formula; method; length of the first reactant's scandium–chlorine bond undergoing reaction [Å]; Sc-Cl Mayer BO (reacting bond, reactant 1); q(Sc) (Hirshfeld, reactant 1) [e]; internuclear distance of the reacting H–O bond in the second reactant [Å]; Mayer bond index for the H-O bond that reacts in the second reactant
homogeneous gas-phase protolytic reaction between Sc(OH)Cl2 and H2O producing Sc(OH)2Cl and HCl; ωB97X-D3(BJ); 2.30; 1.01; 0.76; 0.96; 1.00